Calculated properties

[RPBE] tetragonal TaFeBa2O6 (space group #123): magnetization M = 0.43 μB/atom